HSE06 ΔSCF on r2SCAN geometries gives an In atom (neighbours O at 2.11, 2.14, 2.25, 2.30 and 2.47 Å; H at 1.84 Å; nearest metal In at 3.15 Å; 1.84 Å from the defect) at an O vacancy with one H 2.1 Å away (charge -1; as H on metal; the missing O was bonded to 3 In and 1 Zn; the metals nearest to the vacant site are Zn at 1.7 Å, In at 1.7 Å, In at 2.1 Å, In at 2.6 Å and Zn at 3.6 Å) in amorphous oxide with a metal composition of In:Ga:Zn = 2:1:2 (remark: not checked against measurements; a learned potential made the glass; it may ionize in a larger cell; metals trap two of the electrons, and in HSE06 such forms are almost never as stable as charge +1; without the cell's charged background, about 0.2 eV higher per unit of positive charge) an In 3d XPS binding energy shift vs. the mean over In atoms in the defect-free film of -0.31 eV. LAK ΔSCF on r2SCAN geometries gives an In atom (neighbours O at 2.05, 2.06, 2.11 and 2.23 Å; H at 2.10 Å; nearest metal In at 3.30 Å; 2.1 Å from the defect) at an O vacancy holding two H (charge +2; as one H on metal and a hydroxyl; the missing O was bonded to 4 In; nearest metals In at 2.2 Å, In at 2.2 Å, In at 2.2 Å, In at 2.7 Å and In at 3.8 Å) in amorphous indium gallium oxide with an atomic In:Ga ratio of 3:1 (remark: not checked against measurements; a learned potential made the glass; without the cell's charged background, about 0.2 eV higher per unit of positive charge) an In 3d XPS binding energy shift vs. the mean over In atoms in the defect-free film of 0.58 eV. LAK ΔSCF on r2SCAN geometries predicts that an In atom (neighbours O at 2.11, 2.11, 2.13, 2.17, 2.20 and 2.31 Å; nearest metal Zn at 2.95 Å) in amorphous In-Ga-Zn oxide (In:Ga:Zn = 2:1:3) (defect-free, quenched sample 4) (remark: not checked against measurements; a learned potential made the glass) has an In 3d XPS binding energy shift vs. the mean over In atoms in the defect-free film of -0.71 eV. r2SCAN ΔSCF gives an In atom (neighbours O at 2.07, 2.12, 2.15 and 2.18 Å; H at 1.84 Å; nearest metal Zn at 3.23 Å; 1.84 Å from the defect) at an O vacancy holding two H (charge 0; as two H on metals; the missing O was bonded to 3 In and 1 Zn; nearest metals In at 2.0 Å, In at 2.1 Å, In at 2.4 Å, Zn at 2.7 Å and In at 3.3 Å) in amorphous In-Zn oxide (In:Zn = 2:1) (remark: not checked against measurements; a learned potential made the glass) an In 3d XPS binding energy shift vs. the mean over In atoms in the defect-free film of 0.06 eV. HSE06 ΔSCF predicts that an In atom (bonded to 5 O at 1.96 to 2.47 Å; 5.2 Å from the defect's centre; 0.3 Å into the amorphous SiO2 from the interface) at an O vacancy with added N (charge +5; 0.9 Å into the amorphous InGaZnO4 from the interface) in a stack of amorphous SiO2 on amorphous InGaZnO4 (remark: atoms' shifts narrowly missed their lab check; one small model of the interface; includes a wider rearrangement of the stack; an unsure alignment; atoms move off their sites; includes this model's interface dipole) has an In 3d XPS peak shift toward higher binding energy from the average position inside the amorphous InGaZnO₄ before the defect is introduced of 1.49 eV. LAK ΔSCF on r2SCAN geometries gives an In atom (neighbours O at 2.10, 2.19, 2.21 and 2.24 Å; H at 1.74 Å; nearest metal In at 3.33 Å; 1.74 Å from the defect) at an O vacancy holding two H (charge 0; as two H on metals; the missing O was bonded to 1 In and 2 Ga; nearest metals Ga at 2.0 Å, Ga at 2.2 Å, In at 2.7 Å, In at 3.4 Å and In at 3.6 Å) in amorphous In-Ga-Zn oxide (In:Ga:Zn = 3:1:1) (remark: not checked against measurements; a learned potential made the glass) an In 3d XPS binding energy shift vs. the mean over In atoms in the defect-free film of -0.51 eV. r2SCAN ΔSCF predicts that an In atom (neighbours O at 2.08, 2.10, 2.17 and 2.27 Å; H at 1.81 Å; nearest metal Zn at 3.22 Å; 1.81 Å from the defect) at an O vacancy holding two H (charge +2; as one H on metal and a hydroxyl; the missing O was bonded to 1 In and 3 Zn; nearest metals In at 1.9 Å, Zn at 2.2 Å, Zn at 2.2 Å, Zn at 2.3 Å and In at 3.3 Å) in amorphous indium zinc oxide with an atomic In:Zn ratio of 1:3 (remark: not checked against measurements; a learned potential made the glass; without the cell's charged background, about 0.2 eV higher per unit of positive charge) has an In 3d XPS binding energy shift vs. the mean over In atoms in the defect-free film of 0.33 eV. r2SCAN ΔSCF gives an In atom (with a share of the trapped electrons; neighbours O at 2.14, 2.20, 2.20 and 2.25 Å; nearest metal In at 3.13 Å; 1.84 Å from the defect) at an O vacancy (charge 0; the missing O was bonded to 4 In; nearest metals In at 1.8 Å, In at 1.9 Å, In at 2.4 Å, In at 2.5 Å and Ga at 3.5 Å) in amorphous indium gallium oxide with an atomic In:Ga ratio of 2:1 (remark: not checked against measurements; a learned potential made the glass) an In 3d XPS binding energy shift vs. the mean over In atoms in the defect-free film of -0.46 eV. r2SCAN ΔSCF predicts that the nearest metal to an H on metal at an O vacancy holding one H (charge -1; with two electrons trapped on metals) in amorphous oxide with a metal composition of In:Ga:Zn = 1:2:1 (remark: not checked against measurements; a learned potential made the glass; without the cell's charged background, about 0.2 eV higher per unit of positive charge; some sites may ionize in a larger cell; most sites are probably less stable than at charge +1) has a site-averaged In 3d CLS (4 In sites, site BE minus mean In BE in the defect-free film) of -0.01 eV, a lowest In 3d binding energy shift among 4 In sites with respect to the In average in the defect-free film of -0.13 eV and a highest In 3d core-level shift among 4 In sites, relative to the mean In 3d binding energy of the defect-free film of 0.10 eV. PBEsol ΔSCF on HSE06 geometries gives an In atom (bonded to 6 O at 2.08 to 2.41 Å; 2.8 Å from the defect's centre; 0.7 Å into the amorphous InGaZnO4 from the interface) at an O vacancy with added N (charge +5; 1.9 Å into the amorphous InGaZnO4 from the interface) in a stack of amorphous InGaZnO₄ with an amorphous Al₂O₃ overlayer (remark: atoms' shifts narrowly missed their lab check; one small model of the interface; includes a wider rearrangement of the stack; an unsure alignment; atoms move off their sites; the passivant doesn't stay bonded at the defect) an In 3d XPS peak shift toward higher binding energy from the average position inside the amorphous InGaZnO₄ before the defect is introduced of 0.94 eV, an initial-state part of ΔE_B(In 3d) w.r.t. the mean E_B of interior sites in amorphous InGaZnO₄ with the defect absent of 0.92 eV and a final-state term in ΔE_B(In 3d), taking the interior mean of the defect-free amorphous InGaZnO₄ as zero of 0.02 eV. r2SCAN ΔSCF gives an In atom (with a share of the trapped electrons; neighbours O at 2.11, 2.13, 2.18, 2.42 and 2.43 Å; nearest metal Ga at 2.63 Å; 3.1 Å from the defect) at interstitial H (charge -1; as a hydroxyl; nearest metals Ga at 2.5 Å, Ga at 2.5 Å, Ga at 2.6 Å, Ga at 2.6 Å and Ga at 2.9 Å) in amorphous In-Ga oxide (In:Ga = 1:5) (remark: not checked against measurements; a learned potential made the glass; metals trap two of the electrons, and in HSE06 such forms are almost never as stable as charge +1; includes a lasting rearrangement of the glass; without the cell's charged background, about 0.2 eV higher per unit of positive charge) an In 3d XPS binding energy shift vs. the mean over In atoms in the defect-free film of -0.48 eV. HSE06 ΔSCF on r2SCAN geometries predicts that an In atom (with a share of the trapped electrons; neighbours O at 2.11, 2.21, 2.27 and 2.59 Å; H at 2.08 Å; nearest metal In at 2.84 Å; 1.55 Å from the defect) at an O vacancy holding one H (charge -1; as H on metal; the missing O was bonded to 2 In and 1 Zn; nearest metals In at 1.5 Å, In at 1.8 Å, Zn at 2.1 Å, Ga at 3.3 Å and Zn at 3.5 Å) in amorphous InGaZnO4 of low density (5.24 g/cm³) (remark: not checked against measurements; a learned potential made the glass; it may ionize in a larger cell; metals trap two of the electrons, and in HSE06 such forms are almost never as stable as charge +1; without the cell's charged background, about 0.2 eV higher per unit of positive charge) has an In 3d XPS binding energy shift vs. the mean over In atoms in the defect-free film of -0.29 eV.